First-principles data

Q: What does r2SCAN+SOC give for monoclinic Hf3Ba3Sb5P in Cm (remark: doubtful: it includes the strain energy of another functional's geometry)?
A: The formation energy referenced to the R-3m phases of BaHfP2 and BaHfSb2 is 16.91 meV atom⁻¹.